## LaBi7Sc7SbO24 [R3]
r²SCAN results
volume: 13.9 Å³ per atom